Task: estimate the DFT-PBEsol result for Cs2NaLi2Br5 in P1 (-1.5% uniaxial strain along [100]).
Answer: lattice constant a 4.394 Å, lattice constant b 8.120 Å, lattice constant c 10.09 Å, density 3.601 g/cm³, mean distance to the nearest neighbour 2.818 Å and shortest distance from Cs to its first shell of neighbours 3.497 Å

As measured, SrRuO3 (orthorhombic, Pnma) at ambient pressure has a density of 6.484 g/cm³.
Q: What does DFT-r2SCAN give for SRO in #186 (5 GPa)?
A: The lattice constant a is 5.425 Å, the lattice constant c is 5.010 Å, the density is 6.157 g/cm³, the mean distance to the nearest neighbour is 2.097 Å, the shortest distance from Ru to its first shell of neighbours is 1.971 Å and the longest distance from Ru to its first shell of neighbours is 1.991 Å.

Task: estimate the DFT-PBEsol result for Ga5AlSb3As3 in P3m1.
Answer: lattice constant a 4.178 Å, lattice constant c 20.46 Å, density 5.183 g/cm³ and mean distance to the nearest neighbour 2.522 Å

Task: estimate the DFT-PBEsol result for MnCo3Al2 intermetallic in #164 (uniaxial strain ∥ [0001]: +1.5%).
Answer: lattice constant a 3.970 Å, lattice constant c 9.917 Å, density 7.011 g/cm³, mean distance to the nearest neighbour 2.434 Å, shortest distance from Co to its first shell of neighbours 2.430 Å and longest distance from Co to its first shell of neighbours 2.516 Å

Task: estimate the DFT-r2SCAN result for Cr4BC in #97 (+1.6% biaxial strain parallel to (001)).
Answer: lattice constant a 5.111 Å, lattice constant c 4.205 Å, density 6.980 g/cm³, mean distance to the nearest neighbour 2.149 Å, shortest distance from Cr to its first shell of neighbours 2.173 Å and longest distance from Cr to its first shell of neighbours 2.715 Å

Q: What does DFT-r2SCAN give for Ti3Sn2N5 (titanium tin nitride) in #12 (-1% biaxial strain parallel to (010))?
A: The lattice constant a is 12.14 Å, the lattice constant b is 3.105 Å, the lattice constant c is 7.696 Å, the density is 6.095 g/cm³, the mean distance to the nearest neighbour is 2.021 Å and the shortest distance from Sn to its first shell of neighbours is 2.101 Å.

Task: estimate the DFT-PBEsol result for Sc2In2GaN5 (scandium indium gallium nitride) in #160 (10 GPa).
Answer: lattice constant a 3.156 Å, lattice constant c 37.89 Å, density 7.001 g/cm³, mean distance to the nearest neighbour 2.196 Å, shortest distance from Sc to its first shell of neighbours 2.193 Å and longest distance from Sc to its first shell of neighbours 2.199 Å

Task: estimate the DFT-PBEsol result for CoRuNi2 intermetallic in #25 (Pmm2 configuration).
Answer: lattice constant a 2.541 Å, lattice constant b 7.549 Å, lattice constant c 7.000 Å, density 10.29 g/cm³ and mean distance to the nearest neighbour 2.450 Å

Task: estimate the DFT-r2SCAN result for SnSb3 (tin antimonide) in #166.
Answer: lattice constant a 8.619 Å, lattice constant c 11.45 Å, density 6.549 g/cm³, mean distance to the nearest neighbour 2.902 Å, shortest distance from Sn to its first shell of neighbours 2.983 Å and longest distance from Sn to its first shell of neighbours 3.316 Å

Task: estimate the DFT-r2SCAN result for HfZr2PtAu2Al3 in Amm2.
Answer: lattice constant a 4.100 Å, lattice constant b 11.67 Å, lattice constant c 6.798 Å, density 10.53 g/cm³, mean distance to the nearest neighbour 2.669 Å and shortest distance from Zr to its first shell of neighbours 2.808 Å

Experiment gives Mn2GeSe4 (orthorhombic) a density of 5.062 g/cm³ (X-ray density from lattice parameters).
Q: What does DFT-PBEsol give for Mn2GeSe4 in #121?
A: The lattice constant a is 5.512 Å, the lattice constant c is 10.99 Å, the density is 4.956 g/cm³ and the mean distance to the nearest neighbour is 2.410 Å.

Q: What does DFT-r2SCAN give for SnGe3Te4 in #166?
A: The lattice constant a is 4.288 Å, the lattice constant c is 42.17 Å, the density is 6.282 g/cm³ and the mean distance to the nearest neighbour is 3.018 Å.

Q: What does DFT-r2SCAN give for W2Co3PtNi2 intermetallic in #25?
A: The lattice constant a is 3.503 Å, the lattice constant b is 5.271 Å, the lattice constant c is 5.251 Å, the density is 14.68 g/cm³, the mean distance to the nearest neighbour is 2.504 Å and the shortest distance from Co to its first shell of neighbours is 2.473 Å.

Q: What does r2SCAN+D3(BJ) give for CFN in #44 (remark: doubtful)?
A: The lattice constant a is 4.139 Å and the lattice constant b is 4.319 Å.

Task: estimate the DFT-r2SCAN result for Ca4RuO6 (calcium ruthenium oxide) in #167 (uniaxial strain ∥ [0001]: -1.6%).
Answer: lattice constant a 9.420 Å, lattice constant c 10.91 Å, density 4.245 g/cm³, mean distance to the nearest neighbour 2.140 Å, shortest distance from O to its first shell of neighbours 2.014 Å and longest distance from O to its first shell of neighbours 2.014 Å

Task: estimate the DFT-PBEsol result for Li3UO4 in I4/mmm.
Answer: lattice constant a 4.436 Å, lattice constant c 8.381 Å, density 6.501 g/cm³ and mean distance to the nearest neighbour 2.073 Å